surface-bound RuH(PF₃)₂ on aluminum-terminated RuAl(100) was studied in rev-vdW-DF2, where its intramolecular Ru–H bond length of the adsorbed species equals 1.75 Å.